Computed values

## WSi<sub>2</sub> (tungsten disilicide), [1-10] step on the (110) surface, C11b structure, unreconstructed, one layer high, from the vicinal (3 3 -2) surface with terraces 11.7 Å wide, third lowest-energy edge termination in PBEsol at midway chemical potentials, whose least coordinated atom is W with 5 neighbours, with 1 fewer Si atom per period than the crystal and its terraces would have
PBEsol results
remark: the same calculation in r2SCAN+rVV10 missed its lab check; the unreconstructed terrace may be unstable against steps
E<sub>step</sub> per period (μ halfway between the pure-element limits): 1856 meV
step line energy at the midpoint of the chemical potential range bounded by the pure elements: 409.5 meV/Å
step energy per repeat unit under W-rich conditions (Δμ_W = 0 relative to elemental W): 1520 meV
step energy per repeat unit under Si-rich conditions (Δμ_Si = 0 relative to elemental Si): 2191 meV